Calculated properties

At the r²SCAN level, wurtzite AlN with Zn on 4.17% of the cation sites and O on 4.17% of the anion sites (stress-free, one quasi-random Al46Zn2N46O2 cell, uniform polarization reversal through the layered hexagonal structure) (remark: the same calculation in r2SCAN+rVV10 missed its lab check; real films switch at far lower fields) shows an E_c (intrinsic, max. path slope, forward) of 32.0 MV/cm and a theoretical intrinsic coercivity from the steepest slope of the polarization-reversal path, backward of 32.3 MV/cm.
According to r²SCAN, polar orthorhombic (Pca21) ZrO₂ with Ti on 12.5% of the cation sites ((111) epitaxial film, biaxial strain of +2%, alloy modelled by one Zr₂₈Ti₄O₆₄ SQS, spatially uniform switching via a tetragonal structure) (remark: the same calculation in r2SCAN+rVV10 missed its lab check; the polar phase is strongly distorted; real films switch at far lower fields) has an E_c (intrinsic, max. path slope, forward) of 5.8 MV/cm and a theoretical intrinsic coercivity from the steepest slope of the polarization-reversal path, backward of 3.9 MV/cm.
According to LDA, the polar Pca2₁ phase of ZrO₂ doped with N on 3.12% of anion sites and compensated by vacancies on 1.56% of O sites ((001) film, in-plane strain 0% (biaxial), Zr₃₂O₆₁N₂ cell, uniform P → −P path via the tetragonal structure) (remark: the same calculation in r2SCAN+rVV10 missed its lab check; real films switch at far lower fields) has an E_c (intrinsic, max. path slope, forward) of 9.1 MV/cm and a theoretical intrinsic coercivity from the steepest slope of the polarization-reversal path, backward of 6.3 MV/cm.
According to r2SCAN+rVV10, wurtzite AlN with C on 2.08% of the anion sites and O on 2.08% of the anion sites (stress-free, Al48CN46O cell, uniform polarization reversal through the layered hexagonal structure) (remark: this method missed its lab check; real films switch at far lower fields) has an E_c (intrinsic, max. path slope, forward) of 30.9 MV/cm and a theoretical intrinsic coercivity from the steepest slope of the polarization-reversal path, backward of 30.9 MV/cm.
According to PBEsol, ZrO₂ in the polar orthorhombic Pca2_1 phase ((101) film, biaxial strain ε = 0%, uniform switching, spacer layer becoming polar and polar layer becoming spacer) (remark: the same calculation in r2SCAN+rVV10 missed its lab check; another path to the same state is lower; real films switch at far lower fields) has an E_c (intrinsic, max. path slope, forward) of 12.9 MV/cm and a theoretical intrinsic coercivity from the steepest slope of the polarization-reversal path, backward of 12.8 MV/cm.
At the r2SCAN+rVV10 level, the polar Pca2₁ phase of Hf₀.₅Zr₀.₅O₂ with 6.25 cat.% Sr and compensating vacancies on 3.12% of O sites (ε = +2% (biaxial), (111) film, Hf₁₅Zr₁₅Sr₂O₆₂ SQS supercell, uniform P reversal, oxygen moving across the cation planes via a Pbcm structure) (remark: this method missed its lab check; real films switch at far lower fields) shows an E_c (intrinsic, max. path slope, forward) of 19.8 MV/cm and a theoretical intrinsic coercivity from the steepest slope of the polarization-reversal path, backward of 17.0 MV/cm.
According to LDA, polar orthorhombic (Pca21) ZrO₂ with Ge on 3.12% of the cation sites and Ce on 3.12% of the cation sites (fully relaxed at zero stress, one Zr₃₀GeCeO₆₄ special quasirandom structure, uniform switching path that exchanges the polar and spacer layers) (remark: the same calculation in r2SCAN+rVV10 missed its lab check; real films switch at far lower fields) has an E_c (intrinsic, max. path slope, forward) of 7.7 MV/cm and a theoretical intrinsic coercivity from the steepest slope of the polarization-reversal path, backward of 8.5 MV/cm.
At the LDA level, the polar Pca2₁ phase of Hf₀.₅Zr₀.₅O₂ with 6.25 cat.% Mg and compensating vacancies on 3.12% of O sites (ε = +2% (biaxial), (001) film, Hf₁₅Zr₁₅Mg₂O₆₂ SQS supercell, uniform P reversal, oxygen moving across the cation planes via a Pbcm structure) (remark: the same calculation in r2SCAN+rVV10 missed its lab check; real films switch at far lower fields) shows an E_c (intrinsic, max. path slope, forward) of 27.0 MV/cm and a theoretical intrinsic coercivity from the steepest slope of the polarization-reversal path, backward of 11.8 MV/cm.
At the PBEsol level, wurtzite AlN with Be on 4.17% of the cation sites and Ti on 4.17% of the cation sites (stress-free, one quasi-random Al44Be2Ti2N48 cell, uniform polarization reversal through the layered hexagonal structure) (remark: the same calculation in r2SCAN+rVV10 missed its lab check; real films switch at far lower fields) shows an E_c (intrinsic, max. path slope, forward) of 23.6 MV/cm and a theoretical intrinsic coercivity from the steepest slope of the polarization-reversal path, backward of 23.0 MV/cm.
At the PBEsol level, polar orthorhombic ZrO₂ doped with 6.25% Sc (cation-site basis) with both compensating (1.56%) and uncompensated (3.12%) vacancies on the O sites (fully relaxed at zero stress, one Zr₃₀Sc₂O₆₁ special quasirandom structure, uniform switching path that exchanges the polar and spacer layers) (remark: the same calculation in r2SCAN+rVV10 missed its lab check; real films switch at far lower fields) shows an E_c (intrinsic, max. path slope, forward) of 7.7 MV/cm and a theoretical intrinsic coercivity from the steepest slope of the polarization-reversal path, backward of 5.1 MV/cm.
According to PBEsol, polar orthorhombic (Pca21) ZrO2 with Sr on 3.12% of the cation sites, compensating vacancies on 1.56% of the O sites and uncompensated vacancies on 3.12% of the O sites (stress-free, one quasi-random Zr31SrO61 cell, uniform polarization reversal through the tetragonal structure) (remark: the same calculation in r2SCAN+rVV10 missed its lab check; real films switch at far lower fields) has an E_c (intrinsic, max. path slope, forward) of 7.5 MV/cm and a theoretical intrinsic coercivity from the steepest slope of the polarization-reversal path, backward of 4.1 MV/cm.
According to r2SCAN+rVV10, Cd-substituted wurtzite ZnO (8.33% cation-site substitution) (biaxially strained (+2%) (0001) film, single Zn₄₄Cd₄O₄₈ SQS, coherent polarization reversal through the layered hexagonal phase) (remark: this method missed its lab check; real films switch at far lower fields) has an E_c (intrinsic, max. path slope, forward) of 18.5 MV/cm and a theoretical intrinsic coercivity from the steepest slope of the polarization-reversal path, backward of 18.6 MV/cm.
At the r2SCAN+rVV10 level, the polar Pca2₁ phase of HfO₂ with 6.25 cat.% Y and compensating vacancies on 1.56% of O sites (uniform switching with polar-spacer interchange, (111) film, ε_biax = +2%, one quasirandom Hf₃₀Y₂O₆₃ cell) (remark: this method missed its lab check; another path to the same state is lower; real films switch at far lower fields) shows an E_c (intrinsic, max. path slope, forward) of 15.4 MV/cm and a theoretical intrinsic coercivity from the steepest slope of the polarization-reversal path, backward of 13.4 MV/cm.
At the LDA level, wurtzite AlN co-doped with In (4.17% of cation sites) and Gd (4.17% of cation sites) (zero external stress, single Al₄₄In₂Gd₂N₄₈ SQS cell, concerted ferroelectric switching via layered hexagonal geometry) (remark: the same calculation in r2SCAN+rVV10 missed its lab check; real films switch at far lower fields) shows an E_c (intrinsic, max. path slope, forward) of 29.0 MV/cm and a theoretical intrinsic coercivity from the steepest slope of the polarization-reversal path, backward of 28.0 MV/cm.
At the PBEsol level, polar orthorhombic (Pca21) Hf0.5Zr0.5O2 with Sn on 6.25% of the cation sites ((111) film at 0% biaxial strain, one quasi-random Hf15Zr15Sn2O64 cell, uniform polarization reversal with the polar and spacer layers swapping roles) (remark: the same calculation in r2SCAN+rVV10 missed its lab check; another path to the same state is lower; real films switch at far lower fields) shows an E_c (intrinsic, max. path slope, forward) of 12.8 MV/cm and a theoretical intrinsic coercivity from the steepest slope of the polarization-reversal path, backward of 12.4 MV/cm.
At the r2SCAN+rVV10 level, the polar Pca2₁ phase of HfO₂ with 6.25 cat.% Mg and compensating vacancies on 3.12% of O sites ((111) epitaxial film, biaxial strain of -2%, alloy modelled by one Hf₃₀Mg₂O₆₂ SQS, spatially uniform switching via a tetragonal structure) (remark: this method missed its lab check; the tetragonal structure is distorted; real films switch at far lower fields) shows an E_c (intrinsic, max. path slope, forward) of 12.5 MV/cm and a theoretical intrinsic coercivity from the steepest slope of the polarization-reversal path, backward of 7.9 MV/cm.
According to LDA, wurtzite GaN co-doped with Zn (16.7% of cation sites) and Ge (16.7% of cation sites) (zero external stress, single Ga₃₂Zn₈Ge₈N₄₈ SQS cell, concerted ferroelectric switching via layered hexagonal geometry) (remark: the same calculation in r2SCAN+rVV10 missed its lab check; real films switch at far lower fields) has an E_c (intrinsic, max. path slope, forward) of 40.3 MV/cm and a theoretical intrinsic coercivity from the steepest slope of the polarization-reversal path, backward of 40.3 MV/cm.
According to PBEsol, polar orthorhombic (Pca21) ZrO₂ with Sc on 12.5% of the cation sites and W on 6.25% of the cation sites (stress-free, single Zr₂₆Sc₄W₂O₆₄ special quasirandom structure, collective polarization reversal through the nonpolar tetragonal intermediate) (remark: the same calculation in r2SCAN+rVV10 missed its lab check; real films switch at far lower fields) has an E_c (intrinsic, max. path slope, forward) of 8.8 MV/cm and a theoretical intrinsic coercivity from the steepest slope of the polarization-reversal path, backward of 7.5 MV/cm.
According to PBEsol, the polar Pca2₁ phase of HfO₂ with 12.5 cat.% Gd and compensating vacancies on 3.12% of O sites (uniform switching with polar-spacer interchange, (001) film, ε_biax = 0%, one quasirandom Hf₂₈Gd₄O₆₂ cell) (remark: the same calculation in r2SCAN+rVV10 missed its lab check; real films switch at far lower fields) has an E_c (intrinsic, max. path slope, forward) of 9.1 MV/cm and a theoretical intrinsic coercivity from the steepest slope of the polarization-reversal path, backward of 1.7 MV/cm.
According to r2SCAN+rVV10, polar orthorhombic (Pca21) HfO₂ with La on 9.38% of the cation sites and V on 9.38% of the cation sites (unstressed, one Hf₂₆La₃V₃O₆₄ SQS, uniform polarization inversion, SA-type oxygen displacement across the cation planes, Pbcm structure on the path) (remark: this method missed its lab check; the polar phase is strongly distorted; real films switch at far lower fields) has an E_c (intrinsic, max. path slope, forward) of 22.7 MV/cm and a theoretical intrinsic coercivity from the steepest slope of the polarization-reversal path, backward of 14.9 MV/cm.
At the LDA level, wurtzite AlN co-doped with Mg (8.33% of cation sites) and Zr (8.33% of cation sites) (biaxially strained (-1%) (0001) film, single Al₄₀Mg₄Zr₄N₄₈ SQS, coherent polarization reversal through the layered hexagonal phase) (remark: the same calculation in r2SCAN+rVV10 missed its lab check; real films switch at far lower fields) shows an E_c (intrinsic, max. path slope, forward) of 31.9 MV/cm and a theoretical intrinsic coercivity from the steepest slope of the polarization-reversal path, backward of 31.2 MV/cm.